Computed values

compound	case	functional	remark	result
Si–F bond-breaking reaction of SiH(SiH3)2–F, a cluster model for Si following halogen-based etching, with OH⁻(aq)	3 extra explicit H2O, [etchant] = 1 M, associative pathway	ωB97M-V/C-PCM//B3LYP-D4	this method missed its lab check	Gibbs energy of the reactant complex relative to the separated reactants (25 °C) 35.8 kJ/mol; Gibbs energy of the intermediate relative to the separated reactants (adduct, 25 °C) -24.4 kJ/mol; Gibbs energy of the second transition state relative to the separated reactants (Si-F breaks, 25 °C) -15.2 kJ/mol; Gibbs energy of the product complex relative to the separated reactants (25 °C) -30.3 kJ/mol
reaction in which the F⁻ anion splits the Si–O bond of Si(OH)3–OSn(OH)3 (a cluster model of tin silicate) in water	3 extra explicit H2O, [etchant] = 1 M, associative pathway	ωB97M-V/C-PCM//B3LYP-D4	this method missed its lab check; includes the metal's uptake of water; the metal may hold too few waters; forms with a further bridge, which can be much lower, were left out	Gibbs energy of the reactant complex relative to the separated reactants (25 °C) -68.8 kJ/mol; Gibbs energy of the first transition state relative to the separated reactants (Si-F forms, 25 °C) -16.6 kJ/mol; Gibbs energy of the first intermediate relative to the separated reactants (adduct, 25 °C) -24.7 kJ/mol; Gibbs energy of the second transition state relative to the separated reactants (2 H transfers, 25 °C) -7.5 kJ/mol; Gibbs energy of the second intermediate relative to the separated reactants (adduct, 25 °C) -48.8 kJ/mol; Gibbs energy of the third transition state relative to the separated reactants (Si-O breaks, 25 °C) -35.9 kJ/mol
reaction of the HF2⁻ anion with Si(NH2)3–NHBH2 (model compound for SiBN) that cleaves the Si–N linkage in water	3 extra explicit H2O, [etchant] = 1 M, associative pathway	r2SCAN-D4/SMD//B3LYP-D4	this method missed its lab check	Gibbs energy of the reactant complex relative to the separated reactants (25 °C) 14.1 kJ/mol; Gibbs energy of the first transition state relative to the separated reactants (Si-F forms, 25 °C) 23.1 kJ/mol; Gibbs energy of the first intermediate relative to the separated reactants (adduct, 25 °C) -27.5 kJ/mol; Gibbs energy of the second transition state relative to the separated reactants (H transfer, 25 °C) 64.9 kJ/mol; Gibbs energy of the second intermediate relative to the separated reactants (adduct, 25 °C) 41.8 kJ/mol; Gibbs energy of the third transition state relative to the separated reactants (Si-N breaks and H transfer, 25 °C) 48.1 kJ/mol
the aqueous cleavage of the Si-Cl bond of Si(OSiH3)3-Cl (a cluster model of SiO2 with leftover Cl) by F⁻	3 further explicit waters, etchant at 1 mol/L, associative path	PBE0-D3(BJ)/SMD//B3LYP-D4	this method missed its lab check	Gibbs energy of the reactant complex relative to the separated reactants (25 °C) 44.2 kJ/mol; Gibbs energy of the intermediate relative to the separated reactants (adduct, 25 °C) 8.4 kJ/mol; Gibbs energy of the second transition state relative to the separated reactants (Si-Cl breaks, 25 °C) 19.3 kJ/mol; Gibbs energy of the product complex relative to the separated reactants (25 °C) -39.9 kJ/mol
aqueous cleavage of the Ge-Ge bond of Ge(GeH3)(OH)2-GeH3 (a cluster model of germanium) by F⁻ with NH4⁺	associative reaction path, 1 M etchant as a preformed complex, 3 added explicit waters	ωB97M-V/C-PCM//B3LYP-D4	this method missed its lab check	Gibbs energy of the reactant complex relative to the separated reactants (25 °C) 14.2 kJ/mol; Gibbs energy of the first transition state relative to the separated reactants (Ge-F forms, 25 °C) 44.2 kJ/mol; Gibbs energy of the first intermediate relative to the separated reactants (adduct, 25 °C) 28.4 kJ/mol; Gibbs energy of the second transition state relative to the separated reactants (Ge-Ge breaks, 25 °C) 93.9 kJ/mol; Gibbs energy of the second intermediate relative to the separated reactants (with the bond broken and a new group on the center, 25 °C) 95.3 kJ/mol; Gibbs energy of the third transition state relative to the separated reactants (H transfer, 25 °C) 112.5 kJ/mol
water-induced In–Sb bond scission in aqueous InCl2(H2O)-SbH2 (a molecular model of InSb)	extra explicit H2O: 3, medium: pure water, reaction: hydrolysis	LC-ωPBE-D3(BJ)/SMD//B3LYP-D4	this method missed its lab check; includes the metal's uptake of water; the metal may hold too few waters	Gibbs energy of the reactant complex relative to the separated reactants (25 °C) 1.0 kJ/mol; Gibbs energy of the first transition state relative to the separated reactants (H transfer, 25 °C) 100.7 kJ/mol; Gibbs energy of the intermediate relative to the separated reactants (with the bond whole and no new group other than water on the metal, 25 °C) 58.8 kJ/mol; Gibbs energy of the second transition state relative to the separated reactants (In-Sb breaks, 25 °C) 64.6 kJ/mol; Gibbs energy of the product complex relative to the separated reactants (25 °C) 58.9 kJ/mol
HF2⁻-induced Si–Si cleavage of SiH(OH)2-SiH3 in water (cluster model for Si)	3 extra explicit H2O, [etchant] = 1 M, associative pathway	ωB97M-V/SMD//B3LYP-D4	this method missed its lab check	Gibbs energy of the reactant complex relative to the separated reactants (25 °C) 10.7 kJ/mol; Gibbs energy of the first transition state relative to the separated reactants (Si-F forms, 25 °C) 48.5 kJ/mol; Gibbs energy of the first intermediate relative to the separated reactants (adduct, 25 °C) 28.4 kJ/mol; Gibbs energy of the second transition state relative to the separated reactants (Si-Si breaks, 25 °C) 51.4 kJ/mol; Gibbs energy of the second intermediate relative to the separated reactants (with the bond broken and a new group on the center, 25 °C) 28.9 kJ/mol; Gibbs energy of the third transition state relative to the separated reactants (H transfer, 25 °C) 33.7 kJ/mol
aqueous cleavage of the Si-O bond of Si(CH2SiH3)(OH)2-OSiH3 (a cluster model of a low-k film or a silane's monolayer) by acid hydrolysis with H3O⁺	3 extra explicit H2O, [etchant] = 1 M, associative pathway	LC-ωPBE-D3(BJ)/SMD//B3LYP-D4	this method missed its lab check; probably too high, as the hydronium must stay beside the bond	Gibbs energy of the reactant complex relative to the separated reactants (25 °C) 35.1 kJ/mol; Gibbs energy of the first transition state relative to the separated reactants (Si-O forms and H transfer, 25 °C) 99.7 kJ/mol; Gibbs energy of the intermediate relative to the separated reactants (adduct, 25 °C) 80.8 kJ/mol; Gibbs energy of the second transition state relative to the separated reactants (Si-O breaks and H transfer, 25 °C) 91.2 kJ/mol; Gibbs energy of the product complex relative to the separated reactants (25 °C) 52.8 kJ/mol
the aqueous cleavage of the Si-O bond of Si(OH)3-OSiH3 (a cluster model of SiO2) by acid hydrolysis with H3O⁺	2 further explicit waters, etchant at 1 mol/L, associative path	ωB97M-V/SMD//B3LYP-D4	this method missed its lab check; probably too high, as the hydronium must stay beside the bond	Gibbs energy of the reactant complex relative to the separated reactants (25 °C) 24.9 kJ/mol; Gibbs energy of the first transition state relative to the separated reactants (Si-O forms and H transfer, 25 °C) 77.6 kJ/mol; Gibbs energy of the intermediate relative to the separated reactants (adduct, 25 °C) 72.1 kJ/mol; Gibbs energy of the second transition state relative to the separated reactants (Si-O breaks and H transfer, 25 °C) 79.6 kJ/mol; Gibbs energy of the product complex relative to the separated reactants (25 °C) 48.2 kJ/mol
Ga–O bond cleavage in Ga(OH)2(H2O)-OGa(OH)2(H2O) (a cluster model of Ga2O3) by HF in aqueous solution	plus 3 explicit H2O, etchant conc. 1 M, route beginning with attachment of the incoming group to the metal	PBE0-D3(BJ)/SMD//B3LYP-D4	this method missed its lab check; includes the metal's uptake of water; the metal may hold too few waters; forms with a further bridge, which can be much lower, were left out	Gibbs energy of the reactant complex relative to the separated reactants (25 °C) -14.2 kJ/mol; Gibbs energy of the first transition state relative to the separated reactants (Ga-F forms, 25 °C) 17.9 kJ/mol; Gibbs energy of the intermediate relative to the separated reactants (with the bond whole and a new group other than water on the metal, 25 °C) -29.1 kJ/mol; Gibbs energy of the second transition state relative to the separated reactants (Ga-O breaks, 25 °C) 6.7 kJ/mol; Gibbs energy of the product complex relative to the separated reactants (25 °C) -21.1 kJ/mol
reaction of the HF2⁻ anion with Ge(SiH3)(OH)2–SiH3 (model compound for SiGe) that cleaves the Ge–Si linkage in water	no further explicit waters, etchant at 1 mol/L, associative path	ωB97M-V/SMD//B3LYP-D4	this method missed its lab check; with so few waters the separated reactants lie too high, so the etchant seems too reactive	Gibbs energy of the reactant complex relative to the separated reactants (25 °C) 3.2 kJ/mol; Gibbs energy of the first transition state relative to the separated reactants (Ge-F forms, 25 °C) 48.1 kJ/mol; Gibbs energy of the first intermediate relative to the separated reactants (adduct, 25 °C) 21.0 kJ/mol; Gibbs energy of the second transition state relative to the separated reactants (Ge-Si breaks, 25 °C) 115.9 kJ/mol; Gibbs energy of the second intermediate relative to the separated reactants (with the bond broken and a new group on the center, 25 °C) 107.9 kJ/mol; Gibbs energy of the third transition state relative to the separated reactants (2 H transfers, 25 °C) 108.4 kJ/mol
aqueous In–Sb oxidation reaction between H2O2 and the InCl2(H2O)–SbH2 molecular cluster model of InSb	1 M etchant, +3 explicit H2O, multi-step oxidation	ωB97M-V/SMD//B3LYP-D4	this method missed its lab check; includes the metal's uptake of water; the metal may hold too few waters	Gibbs energy of the reactant complex relative to the separated reactants (25 °C) 12.0 kJ/mol; Gibbs energy of the first intermediate relative to the separated reactants (with the bond whole and no new group other than water on the metal after the oxidant has split, 25 °C) -205.7 kJ/mol; Gibbs energy of the second transition state relative to the separated reactants (2 H transfers, 25 °C) -203.5 kJ/mol; Gibbs energy of the second intermediate relative to the separated reactants (with the bond whole and no new group other than water on the metal after the oxidant has split, 25 °C) -246.0 kJ/mol; Gibbs energy of the product complex relative to the separated reactants (25 °C) -283.9 kJ/mol
aqueous cleavage of the Si-Si bond of Si(AsH2)(SiH3)(OH)-SiH3 (a cluster model of silicon with arsenic) by OH⁻	3 extra explicit H2O, [etchant] = 1 M, associative pathway	r2SCAN-D4/SMD//B3LYP-D4	this method missed its lab check	Gibbs energy of the reactant complex relative to the separated reactants (25 °C) -19.0 kJ/mol; Gibbs energy of the first transition state relative to the separated reactants (Si-O forms, 25 °C) 37.3 kJ/mol; Gibbs energy of the first intermediate relative to the separated reactants (adduct, 25 °C) 4.6 kJ/mol; Gibbs energy of the second transition state relative to the separated reactants (Si-Si breaks, 25 °C) 30.3 kJ/mol; Gibbs energy of the second intermediate relative to the separated reactants (with the bond broken and a new group on the center, 25 °C) 1.7 kJ/mol; Gibbs energy of the third transition state relative to the separated reactants (H transfer, 25 °C) -7.7 kJ/mol
Si nitride Si-N scission by NH3 (Si(NHSiH3)2(OH)-NHSiH3 cluster, aqueous phase)	3 extra explicit H2O, [etchant] = 1 M, associative pathway	ωB97M-V/C-PCM//B3LYP-D4	this method missed its lab check	Gibbs energy of the reactant complex relative to the separated reactants (25 °C) 30.0 kJ/mol; Gibbs energy of the first transition state relative to the separated reactants (Si-N forms, 25 °C) 104.0 kJ/mol; Gibbs energy of the intermediate relative to the separated reactants (adduct, 25 °C) 98.1 kJ/mol; Gibbs energy of the product complex relative to the separated reactants (25 °C) 31.6 kJ/mol
reaction of the OH⁻ anion with GeH(SiH3)F–SiH3 (model compound for SiGe) that cleaves the Ge–Si linkage in water	3 extra explicit H2O, [etchant] = 1 M, associative pathway	ωB97M-V/C-PCM//B3LYP-D4	this method missed its lab check	Gibbs energy of the reactant complex relative to the separated reactants (25 °C) 41.1 kJ/mol; Gibbs energy of the first intermediate relative to the separated reactants (adduct, 25 °C) -15.5 kJ/mol; Gibbs energy of the second intermediate relative to the separated reactants (with the bond broken and a new group on the center, 25 °C) 77.4 kJ/mol; Gibbs energy of the third transition state relative to the separated reactants (H transfer, 25 °C) 84.2 kJ/mol; Gibbs energy of the product complex relative to the separated reactants (25 °C) -31.3 kJ/mol
aqueous cleavage of the B-O bond of [B(OH)2F-OSiH3]⁻ (a cluster model of borosilicate glass) by water	3 further explicit waters, in pure water, dissociative path	ωB97M-V/C-PCM//B3LYP-D4	this method missed its lab check	Gibbs energy of the reactant complex relative to the separated reactants (25 °C) -0.7 kJ/mol; Gibbs energy of the first transition state relative to the separated reactants (B-O breaks, 25 °C) 54.7 kJ/mol; Gibbs energy of the intermediate relative to the separated reactants (with the bond broken and nothing in its place, 25 °C) 31.0 kJ/mol; Gibbs energy of the second transition state relative to the separated reactants (B-O forms, 25 °C) 53.0 kJ/mol; Gibbs energy of the product complex relative to the separated reactants (25 °C) 14.8 kJ/mol
reaction of the HF2⁻ anion with Si(SiH3)2(OH)–GeH3 (model compound for SiGe) that cleaves the Si–Ge linkage in water	3 extra explicit H2O, [etchant] = 1 M, associative pathway	LC-ωPBE-D3(BJ)/SMD//B3LYP-D4	this method missed its lab check	Gibbs energy of the reactant complex relative to the separated reactants (25 °C) 24.2 kJ/mol; Gibbs energy of the first transition state relative to the separated reactants (Si-F forms and 2 H transfers, 25 °C) 59.1 kJ/mol; Gibbs energy of the first intermediate relative to the separated reactants (adduct, 25 °C) 43.9 kJ/mol; Gibbs energy of the second intermediate relative to the separated reactants (with the bond broken and a new group on the center, 25 °C) 67.4 kJ/mol; Gibbs energy of the product complex relative to the separated reactants (25 °C) -59.2 kJ/mol
aqueous cleavage of the Ge-Ge bond of Ge(GeH3)(OH)2-GeH3 (a cluster model of germanium) by HF with acetic acid	associative reaction path, 1 M etchant as a preformed complex, 3 added explicit waters	LC-ωPBE-D3(BJ)/SMD//B3LYP-D4	this method missed its lab check	Gibbs energy of the reactant complex relative to the separated reactants (25 °C) 11.1 kJ/mol; Gibbs energy of the first transition state relative to the separated reactants (Ge-F forms and 2 H transfers, 25 °C) 51.8 kJ/mol; Gibbs energy of the first intermediate relative to the separated reactants (adduct, 25 °C) 12.3 kJ/mol; Gibbs energy of the second transition state relative to the separated reactants (Ge-Ge breaks and H transfer, 25 °C) 143.1 kJ/mol; Gibbs energy of the second intermediate relative to the separated reactants (with the bond broken and a new group on the center, 25 °C) 136.5 kJ/mol; Gibbs energy of the third transition state relative to the separated reactants (2 H transfers, 25 °C) 136.2 kJ/mol
aqueous cleavage of the Y-O bond of Y(OH)2(H2O)-OSi(OH)3 (a cluster model of a silicate of Y) by acid hydrolysis with H3O⁺	hydrolysis reaction, 3 additional explicit waters, etchant concentration 1 mol/L	ωB97M-V/SMD//B3LYP-D4	this method missed its lab check; includes the metal's uptake of water; the metal may hold too few waters; forms with a further bridge, which can be much lower, were left out	Gibbs energy of the reactant complex relative to the separated reactants (25 °C) -92.4 kJ/mol; Gibbs energy of the transition state relative to the separated reactants (Y-O breaks, 25 °C) -53.6 kJ/mol; Gibbs energy of the product complex relative to the separated reactants (25 °C) -65.9 kJ/mol
aqueous-phase hydrolysis of the Ta-O linkage by H3O⁺ in the TaO(OH)2-OTaO(OH)2 cluster representing Ta2O5	no further explicit waters, etchant at 1 mol/L, hydrolysis	ωB97M-V/C-PCM//B3LYP-D4	this method missed its lab check; includes the metal's uptake of water; the metal may hold too few waters; with so few waters the separated reactants lie too high, so the etchant seems too reactive; forms with a further bridge, which can be much lower, were left out	Gibbs energy of the reactant complex relative to the separated reactants (25 °C) -92.2 kJ/mol; Gibbs energy of the transition state relative to the separated reactants (Ta-O breaks, 25 °C) -3.6 kJ/mol; Gibbs energy of the product complex relative to the separated reactants (25 °C) 16.3 kJ/mol
Ge–Si oxidation by HO2⁻(aq) in SiGe modeled as the Ge(SiH3)(OH)2-SiH3 cluster	1 M etchant, +4 explicit H2O, multi-step oxidation	ωB97M-V/SMD//B3LYP-D4	this method missed its lab check	Gibbs energy of the reactant complex relative to the separated reactants (25 °C) 8.3 kJ/mol; Gibbs energy of the first transition state relative to the separated reactants (Si-O forms, 25 °C) 17.0 kJ/mol; Gibbs energy of the intermediate relative to the separated reactants (with the bond whole, 25 °C) 7.5 kJ/mol; Gibbs energy of the second transition state relative to the separated reactants (Ge-O forms, Ge-Si breaks, O-O breaks and H transfer, 25 °C) 17.3 kJ/mol; Gibbs energy of the product complex relative to the separated reactants (25 °C) -461.4 kJ/mol
aqueous Si(OH)3-CH2SiH3 + H3O⁺ acid hydrolysis reaction (Si–C cleavage, cluster model of SiC or SiCO)	1 further explicit water, etchant at 1 mol/L, dissociative path	ωB97M-V/C-PCM//B3LYP-D4	this method missed its lab check; with so few waters the separated reactants lie too high, so the etchant seems too reactive	Gibbs energy of the reactant complex relative to the separated reactants (25 °C) 16.3 kJ/mol; Gibbs energy of the first transition state relative to the separated reactants (H transfer, 25 °C) 143.1 kJ/mol; Gibbs energy of the first intermediate relative to the separated reactants (with the bond whole, 25 °C) 109.7 kJ/mol; Gibbs energy of the second intermediate relative to the separated reactants (with the bond broken and nothing in its place, 25 °C) 88.0 kJ/mol; Gibbs energy of the product complex relative to the separated reactants (25 °C) -30.5 kJ/mol
wet-etch step in which aqueous OH⁻ breaks the Si-O bond of SiF2-O in a SiF2O(SiH2O)2 ring model of strained SiO2	3 extra explicit H2O, [etchant] = 1 M, associative pathway	ωB97M-V/SMD//B3LYP-D4	this method missed its lab check	Gibbs energy of the reactant complex relative to the separated reactants (25 °C) 26.3 kJ/mol; Gibbs energy of the first transition state relative to the separated reactants (Si-O forms and H transfer, 25 °C) 28.1 kJ/mol; Gibbs energy of the intermediate relative to the separated reactants (adduct, 25 °C) -56.4 kJ/mol; Gibbs energy of the second transition state relative to the separated reactants (Si-O breaks, 25 °C) -19.2 kJ/mol; Gibbs energy of the product complex relative to the separated reactants (25 °C) -72.8 kJ/mol
aqueous Si–Ge oxidation reaction between H2O2 and the Si(GeH3)2(OH)–GeH3 molecular cluster model of SiGe	1 M etchant, +3 explicit H2O, multi-step oxidation	r2SCAN-D4/SMD//B3LYP-D4	this method missed its lab check	Gibbs energy of the reactant complex relative to the separated reactants (25 °C) 16.0 kJ/mol; Gibbs energy of the first intermediate relative to the separated reactants (adduct, 25 °C) 63.1 kJ/mol; Gibbs energy of the second transition state relative to the separated reactants (H transfer, 25 °C) 64.2 kJ/mol; Gibbs energy of the second intermediate relative to the separated reactants (adduct, 25 °C) 59.8 kJ/mol; Gibbs energy of the third transition state relative to the separated reactants (Ge-O forms, Si-Ge breaks, O-O breaks and 3 H transfers, 25 °C) 49.8 kJ/mol; Gibbs energy of the product complex relative to the separated reactants (25 °C) -422.3 kJ/mol